With PET-OMat-S (machine-learned potential), we obtain for Ti2Fe2In (P4/mbm) (remark: without LO-TO splitting) a highest zone-center phonon frequency of 291 cm-1.

Calculations on BaMg2Ni3 (P4/mmm) with PET-OMat-S (machine-learned potential) yield a bulk modulus of 55 GPa.